First-principles data

At the r2SCAN level, Si3Ge in the P-4m2 structure with 0.694% substitution of Si by P (dopant density 2.5×10²⁰ cm⁻³) (ordered alloy, periodic array of neutral dopants, site beside 4 Si, at the undoped r2SCAN lattice, site symmetry -42m, no spin-orbit coupling) (remark: the same calculation in HSE06 missed its lab check; another form is close in energy, and other methods may prefer it) shows a calculated dopant-induced band-gap change ΔE_g between host-derived band edges of -0.002 eV. According to r2SCAN ΔSCF on r2SCAN+rVV10 geometries, an O atom (in C8H10O2Ru; bonded to C, and to W of the surface) of reacted tricarbonyl(2,3-dimethylbutadiene)ruthenium (split into C8H10O2Ru (on W) and CO (on W)) on bare W(110) (coverage 0.88 per nm²) (remark: not checked against measurements; other products may be lower) has a shift in oxygen 1s binding energy, after addition of the substrate's work function before adsorption, from that of oxygen bonded to carbon in Ru(dmbd)(CO)3 vapour of -3.46 eV, an initial-state part of the O 1s shift (relative to O bonded to C in gaseous Ru(dmbd)(CO)3, after adding the adsorbate-free surface's work function) of -0.42 eV and a final-state (screening) part of the O 1s shift (relative to O bonded to C in gaseous Ru(dmbd)(CO)3, after adding the adsorbate-free surface's work function) of -3.04 eV. According to r2SCAN+rVV10, one N2 molecule in amorphous SiO2 of ordinary density, built by bond switching (at one cell's bottleneck, in a ring of 7 Si and 7 O atoms, centred 2.32 Å from the nearest atom of the undisturbed glass, closest contact N to O 2.53 Å, at the transition state) (remark: the glass is a bond-switching model) has a highest harmonic eigenfrequency of the guest with the glass immobilised of 2470 cm^-1, a harmonic vibrational frequency of the guest's 2nd highest mode with the glass atoms frozen of 320 cm^-1, a harmonic vibrational frequency of the guest's 3rd highest mode with the glass atoms frozen of 300 cm^-1, a 4th highest harmonic normal-mode frequency of the gas species with the glass network fixed of 180 cm^-1 and a 5th highest harmonic normal-mode frequency of the gas species with the glass network fixed of 150 cm^-1. At the HSE06 on r2SCAN geometries level, an In atom (with a share of the trapped electrons; neighbours O at 2.14, 2.18, 2.23 and 2.35 Å; nearest metal Ga at 2.70 Å; 3.79 Å from the defect) at an O vacancy holding one H (charge -1; as H on metal; the missing O was bonded to 1 In and 2 Ga; nearest metals Ga at 1.8 Å, In at 2.0 Å, Ga at 2.7 Å, Ga at 3.0 Å and Ga at 3.5 Å) in amorphous ternary oxide containing indium and gallium in a mole ratio of 3 to 1 (remark: such values missed their lab check, which had only other elements; a learned potential made the glass; it may ionize in a larger cell; metals trap two of the electrons, and in HSE06 such forms are almost never as stable as charge +1; the sign means little, as η is near 1) shows a quadrupole coupling constant C_Q of ¹¹⁵In of 336 MHz and a quadrupole asymmetry parameter η of 0.91. According to r2SCAN, Cu Σ5 (001) twist GB (fcc) with Cl (optimal segregation site, A = 0.64 nm² per solute atom) has a nearest Cu neighbor distance of the Cl solute of 2.30 Å, a q_Bader of the Cl solute of -0.61 e and a V_Vor(Cl solute) of 13.9 Å3. According to HSE06 on r2SCAN geometries, a Zn atom (neighbours O at 1.91, 1.92 and 2.09 Å; nearest metal Zn at 2.92 Å; 1.76 Å from the defect) at an O vacancy (charge +1; the missing O was bonded to 1 Ga and 3 Zn; nearest metals Zn at 1.8 Å, Zn at 1.8 Å, Zn at 2.1 Å, Ga at 2.7 Å and In at 3.5 Å) in amorphous In-Ga-Zn oxide (In:Ga:Zn = 1:2:1) (remark: a learned potential made the glass; it may ionize in a larger cell; this form is never the stable one in HSE06) has a local s spin magnetization inside the PAW sphere of 0.050 electrons, an α minus β p-electron population in the atom's PAW sphere of 0.044 electrons and a l = 2 spin population in the atom's PAW augmentation sphere of 0.004 electrons. At the r2SCAN-D4//ωB97X-D3(BJ) level, the gas-phase DEA reaction CHF2CH2 + e⁻ → CHF2CH + H⁻ (parent molecule: 2,2-difluoroethyl radical) (remark: not checked against measurements) shows a thermochemical threshold E_th(0 K) of 3.93 eV. According to r2SCAN+rVV10, one Rh atom on free-standing monolayer h-BN with a 21.8° tilt boundary of pentagons and heptagons, with B-B bonds (where it lands from above, in a periodic sheet of 96 atoms) (remark: the cell has a second, opposite boundary) has a highest occupied level relative to vacuum on the atom side of -4.82 eV and a LUMO level, with the atom-side vacuum level as zero of -3.16 eV. At the HSE06-D3//r2SCAN+rVV10 level, 1,5-cyclooctadiene adsorbed on hydroxylated α-Al2O3(0001), with 15.3 bridging OH per nm² (not dissociated, surface concentration 0.73E14 cm-2) (remark: not checked against measurements) shows a ΔE_ads (negative means binding) of -0.88 eV. At the ωB97M-V/SMD//B3LYP-D4 level, the Si–H cleavage reaction of Si(OH)3-H with HF2⁻ in water (3 additional explicit H₂O, etchant at 1 mol L⁻¹, associative reaction path) (remark: this method missed its lab check) shows a Gibbs energy change ΔG for forming the prereaction complex from the separated reactants at 25 °C of 5.0 kJ mol⁻¹, a Gibbs energy of activation for TS1 measured from the separated reactants (Si-F formation and H transfer, 25 °C) of 41.9 kJ mol⁻¹, a free energy ΔG of the reaction intermediate referenced to infinitely separated reactants (adduct, 25 °C) of 24.0 kJ mol⁻¹, a free energy of the second transition state (Si–H bond breaking and hydrogen transfer) with respect to the isolated reactants at 25 °C of 56.1 kJ mol⁻¹ and a ΔG of the product complex vs. separated reactants (25 °C) of -88.8 kJ mol⁻¹. At the r2SCAN level, wurtzite AlN with Ti on 2.08% of the cation sites and C on 2.08% of the anion sites (stress-free, one quasi-random Al47TiCN47 cell, single domain) (remark: the same calculation in r2SCAN+rVV10 missed its lab check) shows a piezoelectric strain coefficient d33 of 5.2 pm/V, a piezoelectric strain coefficient d31 of -2.1 pm/V, a piezoelectric strain coefficient d15 of -2.3 pm/V and an effective d33,f of a film clamped by its substrate, along c of 3.99 pm/V. At the r2SCAN with half a core hole level, an O atom (neighbours Ga at 1.82 Å (which has 4 O), Ga at 1.87 Å (5 O), In at 2.17 Å (6 O)) in InGaZnO4 quenched into the amorphous state at 270 K ps⁻¹ (defect-free, quenched sample 2, rearranged to a lower-energy structure, broadened by 1 eV, energy axis aligned to the experimental ZnO peak) (remark: not checked against measurements; a learned potential made the glass) shows an oxygen K-edge photoabsorption cross section at peak 1 of 2 of 1.33 Mb and an oxygen K-edge photoabsorption cross section at peak 2 of 2 of 0.54 Mb. According to harmonic transition-state theory on RPBE//rev-vdW-DF2, the reaction Mo(EtCp)* + O* → Mo(cyclo[C(CHCH3)CHCHCHCH])* + OH* on Mo(110) (remark: the barrier may be too low, as DFT didn't follow the whole path) has a 200 °C forward rate constant per site at unit coverages, log10(k/s⁻¹) of -2.1, a 300 °C forward rate constant per site at unit coverages, log10(k/s⁻¹) of 0.4, a 400 °C forward rate constant per site at unit coverages, log10(k/s⁻¹) of 2.2 and a log10 of the reverse rate coefficient in s⁻¹ per surface site at 300 °C, for unit coverages of the reacting species of 6.9. At the PBE0-D3(BJ)/SMD//B3LYP-D4 with 12 explicit outer waters level, the formation of [Hf(CO3)(OH)2(H2O)3] from [Hf(OH)4(H2O)2], HCO3⁻ and H⁺ in aqueous solution with release of H2O (ligand, in any protonation state: carbonate) (remark: not checked against measurements, and ωB97M-V/SMD's mean absolute error on binding constants is 1.8 log units) shows a log K at 25 °C of 9.2. According to r2SCAN, interstitial H next to interstitial H in wurtzite ZnO (P63mc) (charge 0, C3v symmetry, local vibrational mode: the highest of 3, mainly a stretch of H-H) has a Δω_harm (H → D at both defect H atoms) of -1253.9 cm^-1 and a ratio of harmonic wavenumbers before and after replacing both H atoms in the defect with deuterium of 1.414. At the LAK on r2SCAN geometries level, the 28 Ga atoms in amorphous mixed oxide of indium, gallium and zinc in the atomic proportions 2:2:1 (pristine structure from quench run 5) (remark: such values missed their lab check; a learned potential made the glass) shows a mean absolute ⁷¹Ga quadrupolar coupling constant C_Q over all sites of 15.8 MHz, a mean absolute ⁷¹Ga C_Q of the 14 GaO4 sites of 16.9 MHz and a mean absolute ⁷¹Ga C_Q of the 12 GaO5 sites of 13.5 MHz. According to r2SCAN+rVV10//rev-vdW-DF2, the reaction Ru(EtCp)2(g) + 28 N2O(g) → Ru(s) + 14 CO2(g) + 9 H2(g) + 28 N2(g) (remark: this method missed its lab check, putting depositions too far uphill) has an E_elec(products) − E_elec(reactants) of -64.43 eV, a Gibbs reaction energy at 200 °C, all gases at 1 bar each of -82.02 eV, a Gibbs reaction energy at 300 °C, all gases at 1 bar each of -85.09 eV and a Gibbs reaction energy at 400 °C, all gases at 1 bar each of -88.23 eV. At the ωB97M-V//ωB97X-D3(BJ) level, gaseous Ga(NHMe)3 (name: tris(methylamido)gallium) (remark: not checked against measurements; the ion is at best metastable) shows an adiabatic EA of -0.23 eV and an anion vertical detachment energy of 0.65 eV. At the ωB97M-V//ωB97X-D3(BJ) level, gaseous WCp⁻ (triplet, anion of: (cyclopentadienyl)tungsten) (remark: the singlet is spin-contaminated, so the true gap is probably about twice this; a ground state's spin is unsure) shows an E_el(S = 0) − E_el(S = 1) of 0.17 eV. At the r2SCAN+rVV10 level, 2,2,6,6-tetramethyl-3,5-heptanedione (enol) adsorbed on hydroxylated monoclinic ZrO2(-111), with 4.5 bridging OH per nm² (not dissociated, surface concentration 0.56E14 cm-2) (remark: at best metastable, as a reacted form is lower in r2SCAN+rVV10) shows a Bader net charge on the adsorbed molecule or its fragments of 0.01 e and a vacuum level shift upon adsorption of -0.75 eV. At the PBEsol + Boltzmann transport with a constant mean free path level, Ga2 Mg5 (No. 72) (r²SCAN geometry, c < a < b setting) (remark: not checked against measurements) shows a Δρ_⊥/ρ_0 (orbital, averaged over three axes, Bλ = 100 T·nm) of 4.7 %, a Δρ_⊥/ρ_0 (orbital, averaged over three axes, Bλ = 1000 T·nm) of 77 %, an orbital contribution to the longitudinal magnetoresistance at Bλ = 100 T nm, averaged over x, y and z of 2.5 % and an orbital contribution to the longitudinal magnetoresistance at Bλ = 1000 T nm, averaged over x, y and z of 29 %. At the rev-vdW-DF2 level, the reaction TiBr4* + AlH3* → AlH3Br* + TiBr3* on Al-terminated Al3Ti(110) (remark: this method missed its lab check; the program warned about an electronic state) shows an E_a relative to separately adsorbed reactants of 0.50 eV. According to PBEsol, the band of the symmetric N-H stretch of NH2 bonded to Si (one mode per cell) at the reacting site after the step NH3(g) → NH2* + H* (at two bonded surface atoms (bare Si and bare Si)) on otherwise hydrogen-covered silicon (110) face (1.3 nm² per periodic cell) (remark: not checked against measurements; the product may have lower forms; rough, from few k-points) has an infrared intensity per cell, sum of the two in-plane polarizations of 52 km/mol. At the PBE0-D3(BJ) level, the gas-phase reaction Zn(dmap)2 → Zn(dmap) + dmap (dmap: 1-dimethylamino-2-propoxo) shows an initial-state Zn-O bond length for the ligand that is lost of 1.862 Å, an initial-state Zn-N bond length for the ligand that is lost of 2.176 Å, a total Wiberg-Mayer bond order to the leaving ligand of 0.48, a net Bader charge on the leaving group in the reactant of -0.62 e and a vertical electronic dissociation energy (unrelaxed fragments) of 435 kJ mol⁻¹. According to r2SCAN + transition-state theory with a kT/h prefactor, an Al dangling bond bonded to three N, close to the interface of Si3N4 on polar Al0.25Ga0.75N faces (0.7 Å into the Al0.25Ga0.75N from interface 1, the metal face, (0001), of Al0.25Ga0.75N against Si3N4, total charge 0, reaction: Al-H + H′2 → Al-H′ + HH′) (remark: one path at one site in one model; more than one step, with one saddle converged; not checked against measurements) has a log₁₀ of the forward reaction rate (s⁻¹) including zero-point energy at 125 °C of 1.5, a log₁₀ of the forward reaction rate (s⁻¹) including zero-point energy at 400 °C of 6.4, a log10(k_reverse [s⁻¹]) at 125 °C, incl. ZPE of 1.5 and a log10(k_reverse [s⁻¹]) at 400 °C, incl. ZPE of 6.4. At the RPBE-D3//r2SCAN+rVV10 level, Ta(NMe2)5 adsorbed on hydroxylated anatase TiO2(001), with 4.7 terminal OH per nm² (coverage 0.78 per nm², intact) (remark: not checked against measurements; the gap nearly closes, so it's sensitive to the cell and method; the real surface's reconstruction is left out; at best metastable, as a reacted form is lower in r2SCAN+rVV10) shows a ΔE_ads (negative means binding) of -1.02 eV. According to a mean-field microkinetic model on optB88-vdW//rev-vdW-DF2 (worse than guessing on published processes), thermal ALD of IrSi on Si-terminated IrSi(011) (b < a < c setting) using IrH(PF3)4 followed by SiH3Cl (doses: 10 Pa for 2 s then 100 Pa for 10 s, with 5 s purges) (remark: this model missed its lab check; growth from the precursor alone may be false; saturation is unsure, as dense layers rebuild the surface; no growth of IrSi, with solid SiP favoured; that may be false, as this functional puts deposition too far uphill; not yet steady) has a net per-cycle Ir growth at 300 °C of 0.021 atoms/nm² and a net per-cycle Si growth at 300 °C of 0.034 atoms/nm². At the PBEsol level, B-alloyed layered hexagonal AlN (buckling fixed at zero) with an overall B cation fraction of 16.7% and doped and undoped layers alternating along the c axis (Al40B8N48 supercell, cell shape and volume relaxed to zero stress) (remark: not checked against measurements) shows a total energy relative to the wurtzite structure of 280.2 meV per formula unit. According to r2SCAN+rVV10 on rescaled rev-vdW-DF2 geometries, one As dopant at a first-layer Rh lattice site of the Rh(100) slab (remark: the same calculation in rev-vdW-DF2 missed its lab check on pure metals) has an As-on-Rh defect formation energy E_f (chemical potentials: gas-phase AsH3 − 3/2 H2 for As, elemental solid for Rh) of -2.43 eV and a ΔE_seg (this site minus the equivalent site at 3.7 Å depth) of -1.75 eV. According to HISS, self-trapped holes (a peroxide at charge +2) in amorphous In-Ga-Zn oxide (In:Ga:Zn = 10:1:1) (mean over sites at the top of the valence band) (remark: a learned potential made the glass; not checked against measurements, and a related check on crystals missed) has a (0/2+) transition level below the conduction band of 1.59 eV and a (0/2+) transition level above the valence band of 1.37 eV. According to ωB97M-V//ωB97X-D3(BJ), gaseous MoF(OH) (name: fluoro(hydroxo)molybdenum) (remark: a ground state's spin is unsure) has a Mo 4d weight in the excess-electron MO of the relaxed anion of 76 %, an O 2p weight in the excess-electron MO of the relaxed anion of 13 %, a F 2p weight in the excess-electron MO of the relaxed anion of 6 % and a r.m.s. radius of the attached electron's orbital in the geometry-optimised anion of 1.4 Å. According to r2SCAN+rVV10, a single Ir adatom at a B-type step on Ir(111) with 50% Al in the edge row, at every other site (remark: this method missed its lab check on barriers; the adatom is metastable, as it's lower once it enters or rearranges the surface; the program warned about an electronic state; the added element's arrangement is assumed) has a step-descent barrier by hopping, from the upper step edge of 0.813 eV and a step-edge exchange barrier for downward transport, referenced to the adatom at the upper edge of 0.062 eV.